Ni2Zn5 [P4/mbm] | DFT (r2SCAN) | g(EF) 0.37 per eV per atom
AgLa3O [Cmcm] | r2SCAN+rVV10 | average Bader volume per La atom 26.7 Å^3 | average Bader volume per Ag atom 33.1 Å^3 | average Bader volume per O atom 13.2 Å^3
AuIn8Mg2 [P4/mmm] | DFT (r2SCAN) | real permittivity ε′ at 633 nm -39 | imaginary relative permittivity (2nk) at 633 nm 19
Y7Pd2S2 [Imm2] | DFT (r2SCAN) | μ_0M_s 0.034 T | spin polarization at the Fermi level 14 %
BaCaGa [I4mm] | DFT (r2SCAN) | logarithmic volume derivative of the magnetic moment 0.98 | bulk modulus 20.7 GPa
BiGaAl2S6 [C2/c] | r2SCAN+rVV10 | elastic constant C46 -0.9 GPa
HfSc2 [Cm] | DFT (r2SCAN) | heat of formation 0.04 eV per atom
RhZnZr6 [R-3] | DFT (r2SCAN) | C_abs/V of a small sphere in water (400–700 nm) 15 μm²/μm³ | C_abs/V of a small sphere in water (700–1350 nm) 3.6 μm²/μm³
Bi2MnS4 [Fd-3m] | r2SCAN+rVV10 | VBM-referenced center of mass of the occupied S 3p partial DOS -2.36 eV
NO4Y [Pcca] | r2SCAN+rVV10 shifted to the HSE06 gap | photon energy at which the direct absorption coefficient reaches 1 μm⁻¹ 4.59 eV | calculated onset–gap separation (E_onset − E_gap) 0.05 eV | photon energy at which the direct absorption coefficient reaches 10 μm⁻¹ 4.99 eV | linear absorption coefficient (direct transitions, 589 nm) 0.00 per μm | ideal solar cell efficiency η (thickness L = 0.5 μm, direct absorption) 0.0 %
Cu4Ge4Nb5 [I4/m] | DFT (r2SCAN) | niobium 4d occupation number per atom 4.3 | niobium 4d band centre (filled states only, Fermi level at zero) -2.34 eV | copper 3d occupation number per atom 9.7 | copper 3d band centre (filled states only, Fermi level at zero) -3.57 eV | germanium 4s occupation number per atom 1.3 | germanium 4s band centre (filled states only, Fermi level at zero) -9.81 eV
Al2MnS2Se2 [C2] | DFT (r2SCAN) | manganese 3d occupation number per atom 5.3 | VBM-referenced center of mass of the occupied Mn 3d partial DOS -2.39 eV | aluminum 3p occupation number per atom 1.6 | selenium 4p occupation number per atom 4.7 | VBM-referenced center of mass of the occupied Se 4p partial DOS -2.12 eV | sulfur 3p occupation number per atom 4.8